Calculated properties

an isolated Ni adatom on strained Ru(0001) (in-plane εxx = εyy = −1.5%) was studied in RPBE (remark: the same calculation in r2SCAN+rVV10 missed its lab check on metal adatoms), where its adsorption energy from the free atom (negative if bound) equals -3.567 eV.
the reaction 5 Mo((CH3)3CN)2(N(CH3)2)2(g) + 3/2 Si2Cl6(g) → Mo5Si3(s) + 10 CH3C(CH2)CH3(g) + 10 CH3NCH2(g) + 11/2 H2(g) + 5 N2(g) + 9 HCl(g) was studied in ωB97M-V with measured sublimation enthalpies and rev-vdW-DF2's formation energy of the solid (remark: this method missed its lab check), where its reaction enthalpy at 298 K equals 11.83 eV.
Within binary-encounter-Bethe (BEB) theory on G0W0 levels//ωB97X-D3(BJ), gaseous MoO2Et (name: ethyldioxomolybdenum) (remark: not checked against measurements) is found to have a total electron-impact ionization cross section at 70 eV of 13.9 Å², a total electron-impact ionization cross section at 100 eV of 13.8 Å², a total electron-impact ionization cross section at 200 eV of 11.3 Å², a total electron-impact ionization cross section at 500 eV of 6.85 Å² and a total electron-impact ionization cross section at 1000 eV of 4.20 Å².
An O atom (bonded to 2 In and 2 Zn at 1.94 to 2.30 Å) in amorphous In-Zn-O with In:Zn = 1:1 (melt-quench model no. 6, without defects) was studied in r2SCAN with semicore states (remark: such values missed their lab check; a learned potential made the glass), where its quadrupole coupling C_Q of ¹⁷O equals 1.58 MHz.
SiMe3Cl adsorbed on α-quartz SiO2(0001) with 9.7 F per nm² (coverage 0.70 per nm², intact) was studied in r2SCAN+rVV10, where its net Bader charge on the adsorbate equals 0.04 e and its vacuum level shift on adsorption equals -0.34 eV.
the third intermediate along the aqueous HF etching pathway of SiCN, modeled as Si-N bond cleavage in the SiF3-N(CH3)SiH3 cluster (3 further explicit waters, etchant at 1 mol/L, associative path; at this point: adduct) was studied in ωB97M-V/SMD//B3LYP-D4, where its Si-N Wiberg bond order (bond to the leaving group) equals 0.43, its intrinsic atomic orbital charge on the central Si equals 1.97 e, its intrinsic atomic orbital charge on the leaving N equals -0.78 e and its Si-O Wiberg bond order (new bond) equals 0.41.
Within r2SCAN+rVV10, a shorted metal-ferroelectric-metal structure of Pca2_1 Hf0.5Zr0.5O2(001) with W(110) as top and bottom electrodes (8 cation planes thick, ordered alloy, bcc W strained to fit the film, abrupt single-domain model, polarization counted from cubic fluorite, polarized from bottom to top, with one added H atom in the bottom electrode, one per 79 Å², neutral cell) (remark: not checked against measurements) is found to have a distance from the added H to the nearest W (after relaxation) of 1.84 Å and a distance from the added H to the nearest O (after relaxation) of 2.38 Å.
the reaction NiCp2* → Ni(cyclo[CCHCHCHCH])(Cp)* + H* on Ni/Si-terminated NiSi(111) precovered with 3.9 I per nm² (slab cell with a surface area of 1.54 nm²) was studied in rev-vdW-DF2 (remark: this method missed its lab check on clean surfaces' barriers), where its activation barrier from the adsorbed reactant equals 1.00 eV and its energy of the transition state less that on the clean surface, both relative to the gas equals 0.47 eV.
An O atom (bonded to 3 In and 1 Ga; 3.14 Å from the defect) at interstitial H (charge +1; as a hydroxyl; nearest metals Zn at 2.3 Å, In at 2.4 Å, In at 2.6 Å, In at 2.7 Å and In at 3.5 Å) in amorphous In-Ga-Zn oxide (In:Ga:Zn = 3:2:1) was studied in HSE06 on r2SCAN geometries (remark: such values missed their lab check; a learned potential made the glass), where its quadrupole coupling C_Q of ¹⁷O equals -2.99 MHz.
Within r2SCAN+rVV10, a free-standing Hf0.5Zr0.5O2 slab (parent phase: tetragonal P42/nmc, orientation: (101), cation layers: 8) (orientation referred to a 3.6 Å × 3.6 Å × 5.2 Å cell, cation planes alternately Hf and Zr, 4 surface O per 45 Å² on each face replaced with 2 F apiece) (remark: not checked against measurements; it may have no barrier to the lower form; only metastable) is found to have a change from the bulk in the spacing between cation layers 1 and 2 (counted from the face with the higher vacuum level) of 4.9 %, a change from the bulk in the spacing between cation layers 2 and 3 (counted from the face with the higher vacuum level) of 1.1 %, a change from the bulk in the spacing between cation layers 3 and 4 (counted from the face with the higher vacuum level) of 0.1 %, a change from the bulk in the spacing between cation layers 4 and 5 (counted from the face with the higher vacuum level) of 0.1 %, a change from the bulk in the spacing between cation layers 5 and 6 (counted from the face with the higher vacuum level) of 0.1 % and a change from the bulk in the spacing between cation layers 6 and 7 (counted from the face with the higher vacuum level) of 0.8 %.
Within harmonic transition-state theory on rev-vdW-DF2, the reaction Co(acac)3* → Co(CH3C(O)CHC(CH2)O)(acac)2* + H* on Co/Si-terminated CoSi(100) precovered with 1.3 acac per nm² (1.56 nm² cell, acac: acetylacetonate) (remark: this method missed its lab check on clean surfaces' barriers; any barrier to entering the layer is left out; may be too fast, as any rise to the separated fragments isn't counted) is found to have a log10 of the reaction probability per collision from the gas (300 °C, if the layer doesn't block it) of -8.3.
The etch step (*Si)2(*SiH)SiH + H2O2(g) → (*Si)(*SiH)SiH(OH) + *Si(OH) (H2O2 breaking the Si-Si back bond; doped with As; As in place of a subsurface Si, two bonds from the site) on hydrogen-passivated Si(100)-2×1 surface with one hydrogen atom on each dimer atom (A_cell = 1.18 nm²) was studied in r2SCAN+rVV10 (remark: a state is metallic, and so sensitive to the k-mesh; for very heavy doping, and the dopant's effect is uncertain by about 0.1 eV; other bonds change too), where its zero-point correction to the reaction energy (from the separated reactants to the product) equals 0.04 eV.
Within PBEsol ΔSCF on r2SCAN geometries, S on P's site next to a vacancy of Ga in zinc-blende GaP (space group F-43m) (charge -2, atom: P with 3 Ga at 2.31 to 2.32 Å, 2.1 Å from the defect) (remark: such values missed their lab check, which had only other elements; one k-point can split like atoms by about 0.3 eV) is found to have a core-level P 2p binding-energy shift (relative to the perfect crystal) of -1.29 eV.
the gas-phase reaction WO2Cl2 + CH3CH2OH → WO2(CH3CH2O)Cl + HCl was studied in ωB97X-D3(BJ), where its W-O distance (new bond in the first product) equals 1.85 Å, its W-O Mayer bond order (new bond in the first product) equals 1.10, its Hirshfeld charge on the W in the first product equals 0.82 e, its H-Cl distance (new bond in the second product) equals 1.28 Å and its H-Cl Mayer bond order (new bond in the second product) equals 0.99.
Within ωB97M-V/C-PCM//B3LYP-D4, the breaking of the Si-N bond by F⁻(aq) in silicon nitride modeled as the cluster Si(OH)3-NHSiH3 (2 additional explicit H₂O, etchant at 1 mol L⁻¹, associative reaction path) (remark: this method missed its lab check) is found to have a Gibbs energy of the product complex relative to the separated reactants (25 °C) of -11.1 kJ/mol.
Within HSE06 at r2SCAN's lattice, a pair made of a gallium-on-arsenic antisite defect and interstitial lithium (Ga(As)–Li(i)) in zinc-blende GaAs (space group F-43m, No. 216) (-1 charge state, C_3v configuration) is found to have a bond length Li-Ga (the shortest at the defect, 64-site cell, one k-point) of 2.443 Å.
Within HSE06 on r2SCAN+rVV10 geometries, cation-codoped polar orthorhombic Hf0.5Zr0.5O2 containing Ga (3.12% of cation sites) and P (3.12% of cation sites) (σ = 0, Hf15Zr15GaPO64 SQS (one configuration), homogeneous P reversal through Pbcm, O anions traversing the metal planes) is found to have a calculated band gap (at the transition state) of 5.29 eV.
Within HSE06 ΔSCF on r2SCAN+rVV10 geometries, an O atom (bonded to H and C, and to Ga of the surface) of intact adsorbed MeOH on bare In0.5Ga0.5As(110) (coverage 0.69 per nm²) (remark: its lab check passed, but had no case like this; the alloy is an ordered stand-in) is found to have a core-level O 1s binding energy (from the vacuum level of the adsorbate-free surface, calibrated to one measured line) of 538.35 eV.
the reaction AlH3(N(CH3)3)* → AlH2(N(CH3)3)* + H* on Al/Sc-terminated Al3Sc(111) precovered with 2.5 Me-amd per nm² (2.03 nm² cell, Me-amd: N,N'-dimethylacetamidinate) was studied in r2SCAN+rVV10//rev-vdW-DF2 (remark: the same calculation in rev-vdW-DF2 missed its lab check on clean surfaces' barriers; the layer rearranges into a higher form than its reference, and a lower one may exist), where its energy of the transition state relative to the gas-phase reactant equals -1.05 eV.
dissociation of adsorbed AlH2Cl into AlHCl* and H* on Al-terminated NiAl(100) was studied in r2SCAN+rVV10//rev-vdW-DF2 (remark: this method puts whole depositions too far uphill), where its reaction energy (each species adsorbed separately) equals -0.12 eV.
Within HSE06 on r2SCAN geometries, an O atom (bonded to 3 In and 1 Ga; 3.23 Å from the defect) at an O vacancy (charge 0; the missing O was bonded to 1 In and 2 Zn; nearest metals Zn at 1.7 Å, Zn at 1.8 Å, In at 1.8 Å, In at 3.2 Å and Ga at 3.5 Å) in amorphous multicomponent oxide with In, Ga and Zn cations in a mole ratio of 3:1:2 (remark: such values missed their lab check; a learned potential made the glass) is found to have a quadrupole coupling C_Q of ¹⁷O of 3.12 MHz.
Na on Ni's site in amorphous Ni55W45 (mean over sites) was studied in r²SCAN (remark: not checked against measurements; a learned potential made the glass; only 1 site gave a value; sites were chosen for an easy hop of the host's atom), where its binding energy to a neighbouring Ni vacancy (positive if they attract) equals -0.56 eV.
Cu on Ti's site in anatase TiO2 (space group I41/amd) (net spin 3 μB at charge 0 and 2 μB at charge -1) was studied in r2SCAN + one-dimensional multiphonon theory with HSE06 coupling (remark: the same atoms are lower as another defect; the host also self-traps holes; from an extrapolated curve; such values missed their lab check badly, and real capture can be far faster), where its direct multiphonon capture cross-section at 300 K (hole capture at charge -1) equals 5.7e-16 cm².
the F-43m CdTe host with lithium incorporated at 6.25% of the cadmium lattice positions (9.0×10²⁰ cm⁻³) (periodically arranged neutral impurities, cell dimensions from r2SCAN+rVV10 for the undoped crystal, no spin-orbit interaction) was studied in TASK on r2SCAN geometries (remark: the same calculation in HSE06 missed its lab check), where its rise of the absorption edge equals 0.500 eV, its optical effective mass of the holes equals 0.679 m_e and its unscreened plasma energy equals 1.35 eV.